DFT results

hexagonal WB4 (P63/mmc) was studied in TM, where its volume equals 8 Å³ per atom.
Within r²SCAN+SOC, ZrCuSi2 (P4/nmm) is found to have a volume of 15 Å³ per atom.
Within r²SCAN+SOC, tetragonal BaYLi2 (P4/mmm) is found to have a volume of 33 Å³ per atom.
Within DFT-PBEsol, trigonal CdHg5Te6 (P3m1) (-1.6% uniaxial strain along [0001]) is found to have a volume of 34 Å³ per atom.